Computed values

crystal	symmetry	system	functional	Bader charge on a single B atom at 1.0 Å from the defect centre [e]	mean Bader charge on 2 B atoms at 1.8 Å from the defect centre [e]	Bader charge on a single B atom at 2.2 Å from the defect centre [e]	mean Bader charge on 2 N atoms at 2.4 Å from the defect centre [e]	mean Bader charge on 2 N atoms at 2.6 Å from the defect centre [e]	Bader charge on a single N atom at 2.8 Å from the defect centre [e]
h-boron nitride	P63/mmc, hexagonal	B_N–Al_B center, at the measured lattice, charge -2	DFT (r2SCAN)	-0.23	0.87	1.71	-2.26	-2.23	-2.27